First-principles data

Al2SbP (R3m)
functional: HSE06
computed band gap: 1.11 eV

Ga2AlAs3 (I-4m2)
functional: HSE06
computed band gap: 1.75 eV